DFT results

O monovacancy next to 2 La substituted for 2 Hf near the interface of amorphous In$_2$O$_3$ capped with amorphous HfO$_2$, 1.0 Å into the a-HfO$_2$ from interface 1 | HISS (remark: one site in one model; the same calculation in HSE06 missed its lab check) | trap energy E$_T$ − E$_V$ for the +2/0 transition, with respect to the a-In$_2$O$_3$ valence band 1.79 eV